Computed values

| Compound | Case | Functional | Remark | Result |
|---|---|---|---|---|
| Re_6 on ML 1T-PtSe2 | most stable configuration found, no reaction with the surface | r2SCAN+rVV10 | this method missed its lab check; rests on an intact structure that is metastable against reacting with the surface | energy released per atom when isolated adatoms aggregate into the cluster (positive if exothermic) 2.86 eV; energy required to detach a single atom from the cluster onto the bare surface as an isolated adatom 5.27 eV; formation energy per atom relative to the bulk metal 2.91 eV; average binding energy per atom of the supported cluster, free-atom reference (positive = bound) 5.05 eV; energy cost of dividing into two surface-bound clusters with 3 and 3 atoms 6.70 eV |
| a 4-atom Sn cluster on Si(111), with one H on each top Si atom | lowest form found, unreacted with the surface | rev-vdW-DF2 | the same calculation in r2SCAN+rVV10 missed its lab check; the intact adatom is only metastable; rests on an intact structure that is metastable against reacting with the surface; the flat form isn't level | energy released per atom when isolated adatoms aggregate into the cluster (positive if exothermic) 1.64 eV; energy required to detach a single atom from the cluster onto the bare surface as an isolated adatom 2.54 eV |
| a 3-atom Bi cluster on bare GaAs(110) | lowest form found, unreacted with the surface | r2SCAN+rVV10 | this method missed its lab check | energy released per atom when isolated adatoms aggregate into the cluster (positive if exothermic) 0.52 eV; energy required to detach a single atom from the cluster onto the bare surface as an isolated adatom 0.93 eV; average binding energy per atom of the supported cluster, free-atom reference (positive = bound) 2.29 eV |
| 6-atom Mo cluster on the bare GaN(10-10) surface | most stable configuration found, no reaction with the surface | PBEsol | the same calculation in r2SCAN+rVV10 missed its lab check; the intact adatom is only metastable; a larger cell may hold a lower, longer shape; the program warned about an electronic state; the flat form isn't level | energy released per atom when isolated adatoms aggregate into the cluster (positive if exothermic) 1.80 eV; energy required to detach a single atom from the cluster onto the bare surface as an isolated adatom 2.53 eV |
| a 5-atom Sb cluster on monolayer 1T-SnS2 | lowest form found, unreacted with the surface | PBEsol | the same calculation in r2SCAN+rVV10 missed its lab check; a cluster changed between flat and heaped in this method | energy released per atom when isolated adatoms aggregate into the cluster (positive if exothermic) 1.13 eV; energy required to detach a single atom from the cluster onto the bare surface as an isolated adatom 1.13 eV; average binding energy per atom of the supported cluster, free-atom reference (positive = bound) 2.68 eV; energy cost of dividing into two surface-bound clusters with 3 and 2 atoms 1.90 eV |
| a 3-atom Al cluster on bare Ge(100), with buckled dimers (p(2×2)) | lowest form found, unreacted with the surface | r2SCAN+rVV10 | this method missed its lab check; may include a change of the surface itself; the intact adatom is only metastable | energy released per atom when isolated adatoms aggregate into the cluster (positive if exothermic) 0.58 eV; energy required to detach a single atom from the cluster onto the bare surface as an isolated adatom 0.48 eV |
| Mn5/MoS2 monolayer, freestanding, with 1 in 16 top S atoms vacant | most stable configuration found, no reaction with the surface | r2SCAN+rVV10 | this method missed its lab check; each separated part has a vacancy of its own; rests on an intact structure that is metastable against reacting with the surface; the flat form isn't level | energy released per atom when isolated adatoms aggregate into the cluster (positive if exothermic) -1.13 eV; energy required to detach a single atom from the cluster onto the bare surface as an isolated adatom -1.29 eV; energy cost of dividing into two surface-bound clusters with 3 and 2 atoms -0.93 eV |
| 4-atom Nb cluster on the bare MgO(100) surface | most stable configuration found, no reaction with the surface | PBEsol | the same calculation in r2SCAN+rVV10 missed its lab check | energy released per atom when isolated adatoms aggregate into the cluster (positive if exothermic) 3.27 eV; energy required to detach a single atom from the cluster onto the bare surface as an isolated adatom 5.25 eV; formation energy per atom relative to the bulk metal 2.70 eV; energy cost of dividing into two surface-bound clusters with 2 and 2 atoms 3.92 eV |
| rhodium cluster (n = 2) on a bare monoclinic-phase WO3(001) substrate | most stable configuration found, no reaction with the surface | r2SCAN+rVV10 | this method missed its lab check | energy released per atom when isolated adatoms aggregate into the cluster (positive if exothermic) -0.17 eV; energy required to detach a single atom from the cluster onto the bare surface as an isolated adatom -0.34 eV; formation energy per atom relative to the bulk metal 2.47 eV; average binding energy per atom of the supported cluster, free-atom reference (positive = bound) 3.32 eV |
| cluster of 3 iron atoms on adsorbate-free CoSi2(111) whose surface is a Si-Co-Si trilayer | most stable configuration found, no reaction with the surface | r2SCAN+rVV10 | this method missed its lab check; the flat form isn't level | energy released per atom when isolated adatoms aggregate into the cluster (positive if exothermic) -0.68 eV; energy required to detach a single atom from the cluster onto the bare surface as an isolated adatom -0.32 eV; formation energy per atom relative to the bulk metal 0.02 eV; average binding energy per atom of the supported cluster, free-atom reference (positive = bound) 4.87 eV |
| 4-atom Ir cluster on hydroxylated α-Al2O3(0001), with 15.3 bridging OH per nm² | most stable configuration found, no reaction with the surface | PBEsol | the same calculation in r2SCAN+rVV10 missed its lab check; the intact adatom is only metastable | energy released per atom when isolated adatoms aggregate into the cluster (positive if exothermic) 3.00 eV; energy required to detach a single atom from the cluster onto the bare surface as an isolated adatom 4.67 eV |
| Re5 cluster adsorbed on the bare theta-TaN(0001) surface with Ta termination | most stable configuration found, no reaction with the surface | RPBE | the same calculation in r2SCAN+rVV10 missed its lab check; a larger cell may hold a lower, longer shape | energy released per atom when isolated adatoms aggregate into the cluster (positive if exothermic) 0.07 eV; energy required to detach a single atom from the cluster onto the bare surface as an isolated adatom 0.06 eV; formation energy per atom relative to the bulk metal 0.73 eV; average binding energy per atom of the supported cluster, free-atom reference (positive = bound) 6.32 eV; energy cost of dividing into two surface-bound clusters with 3 and 2 atoms 0.61 eV |
| supported 6-atom Sb cluster on hydroxylated m-HfO2(-111) bearing 2.3 terminal and 2.3 bridging OH groups per square nanometre | most stable configuration found, no reaction with the surface | HSE06+D3(BJ)//r2SCAN+rVV10 | the same calculation in r2SCAN+rVV10 missed its lab check | energy released per atom when isolated adatoms aggregate into the cluster (positive if exothermic) 1.51 eV; average binding energy per atom of the supported cluster, free-atom reference (positive = bound) 2.57 eV; energy cost of dividing into two surface-bound clusters with 4 and 2 atoms 0.83 eV |
| 6-atom Ta cluster on bare β-Si3N4(0001) | most stable configuration found, no reaction with the surface | HSE06+D3(BJ)//r2SCAN+rVV10 | the same calculation in r2SCAN+rVV10 missed its lab check; the intact adatom is only metastable; rests on an intact structure that is metastable against reacting with the surface; the surface is metastable, as it has a lower form; the flat form isn't level | energy released per atom when isolated adatoms aggregate into the cluster (positive if exothermic) -0.93 eV |
| Au_4 cluster on W(110) with a 1/2 ML (2×1) O overlayer in threefold hollows | most stable configuration found, no reaction with the surface | PBEsol | the same calculation in r2SCAN+rVV10 missed its lab check; a larger cell may hold a lower, longer shape | energy released per atom when isolated adatoms aggregate into the cluster (positive if exothermic) 0.02 eV; energy required to detach a single atom from the cluster onto the bare surface as an isolated adatom -0.44 eV; formation energy per atom relative to the bulk metal 0.32 eV; average binding energy per atom of the supported cluster, free-atom reference (positive = bound) 3.41 eV; energy cost of dividing into two surface-bound clusters with 2 and 2 atoms -0.32 eV |
| 5-atom Ti cluster on the bare RuAl(110) surface | most stable configuration found, no reaction with the surface | PBEsol | the same calculation in r2SCAN+rVV10 missed its lab check | energy released per atom when isolated adatoms aggregate into the cluster (positive if exothermic) -0.32 eV; energy required to detach a single atom from the cluster onto the bare surface as an isolated adatom -0.21 eV; formation energy per atom relative to the bulk metal -0.44 eV; average binding energy per atom of the supported cluster, free-atom reference (positive = bound) 6.26 eV; energy cost of dividing into two surface-bound clusters with 3 and 2 atoms -0.65 eV |